DFT results

compound, space group, case, theory, work function φ [eV]
YFe2BSi, #107, "(1 0 0) surface plane, slab thickness = 7.4 Å", DFT (LDA), 3.63